Simulation summary

substitutional Mg on the Al site at the Σ3 (111)[1-10] symmetric tilt grain boundary of CsCl-type RhAl, substituted for Al where the boundary is most open, one solute atom per 0.61 nm² of grain boundary / DFT (r2SCAN) (remark: not checked against measurements) / segregation energy from a substitutional site in bulk RhAl (negative if bound) 0.35 eV